LDA predicts that Mn substituting for Hg in HgO in P3221 (1 in 12) (remark: doubtful: it includes the strain energy of another functional's geometry) has a substitutional energy of -2.03 eV.
EAM (force field) gives a (11-20)-oriented surface of rhombohedral CoCu3Ni3 in R3m, No. 160 (6.2 Å thick) an E_surf of 1.93 J/m^2.
rVV10 predicts that a (001)-oriented surface of orthorhombic CoMgZr in Cmcm, No. 63 (11.9 Å thick) (remark: doubtful: it includes the strain energy of another functional's geometry) has an E_surf of 1.69 J/m^2.
r2SCAN predicts that a Co-for-Cr substitution in tetragonal Cr2Mn3V in P4/mmm, No. 123 (1-in-8 replacement) (remark: doubtful: the cells may be in different spin or electronic states, so their differences needn't come from the stated change) has a substitutional energy of -8.07 eV.
LDA gives tetragonal In5Ti2Zr in I4/mmm, No. 139 a calculated electronic band gap of 0.00 eV.
r²SCAN+rVV10 gives a (110)-oriented surface of orthorhombic In4LaPd in Cmcm, No. 63 (13.2 Å thick) an E_surf of 1.11 J/m^2.
HISS predicts that tetragonal Co3NiPt4 in I4/mmm, No. 139 (remark: doubtful: the run may have ended in a false, metastable or unconverged electronic or spin state) has a total magnetic moment per atom of 1.17 μB/atom.
r²SCAN+SOC gives a (110)-oriented surface of monoclinic As2Mo in C2/m, No. 12 (12.1 Å thick) a DOS near EF (about ±0.2 eV) of 0.550 states/eV per atom.
LDA predicts that a film with its surfaces parallel to the (110) planes of C5Ti6 (film thickness ~9 Å) has an electron work function of 3.03 eV.
BEEF-vdW gives a neutral Y monovacancy (site 3 of 3) in orthorhombic O4S3Y4 in Amm2, No. 38 (33-atom supercell, elemental reference states) (remark: doubtful: it includes the strain energy of another functional's geometry) a formation enthalpy of 10.84 eV.
LDA gives neutral antisite N on the Zn sublattice (4-fold site) in monoclinic ordered ZnGe0.5Si0.5N2 in Pm, No. 6 (32-atom simulation cell) a total spin moment ms of the cell of 1 μ_B and a maximum local spin moment of 0.558 μ_B.
r2SCAN predicts that a neutral Ge interstitial in orthorhombic CoGe4Ni in Fmmm, No. 69 (24-atom simulation cell) has a DOS near EF (about ±0.4 eV) of 0.399 states/eV per atom.